Simulation summary

According to r²SCAN+rVV10, amorphous Ge₃₆As₂₀Se₄₄ (at.%) (remark: a learned potential made the glass) has a constant-volume specific heat (harmonic approximation, 100 K) of 0.221 J/g·K, a constant-volume specific heat (harmonic approximation, 150 K) of 0.269 J/g·K, a constant-volume specific heat (harmonic approximation, 200 K) of 0.292 J/g·K, a constant-volume specific heat (harmonic approximation, 250 K) of 0.304 J/g·K, a constant-volume specific heat (harmonic approximation, 300 K) of 0.311 J/g·K and a constant-volume specific heat (harmonic approximation, 400 K) of 0.318 J/g·K.
At the HSE06 level, a nitrogen substitutional on oxygen in amorphous O₆₀Sr₂₀Ti₂₀ (remark: this method failed its lab check; a learned potential made the glass) shows a site-to-site standard deviation of the ε(+1/0) transition level relative to the valence band maximum of 0.36 eV, a site-to-site standard deviation of the ε(0/-1) transition level relative to the valence band maximum of 0.37 eV and a site-to-site standard deviation of the ε(+1/-1) transition level relative to the valence band maximum of 0.35 eV.
According to r²SCAN+rVV10, amorphous (HfO₂)₀.₇₂₆(Sc₂O₃)₀.₂₇₄ (remark: a learned potential made the glass) has an average Born effective charge of Hf of 4.95 e, an average Born effective charge of O of -2.50 e and an average Born effective charge of Sc of 3.82 e.
At the r²SCAN+rVV10 level, amorphous SiO₀.₃₃N₁.₁₁ (remark: a learned potential made the glass; this method failed its lab check; its conductivities tend to be low) shows a thermal conductivity (Allen-Feldman, 100 K) of 0.484 W/(m·K), a thermal conductivity (Allen-Feldman, 150 K) of 0.792 W/(m·K), a thermal conductivity (Allen-Feldman, 200 K) of 1.03 W/(m·K), a thermal conductivity (Allen-Feldman, 250 K) of 1.22 W/(m·K), a thermal conductivity (Allen-Feldman, 400 K) of 1.54 W/(m·K) and a thermal conductivity (Allen-Feldman, 500 K) of 1.66 W/(m·K).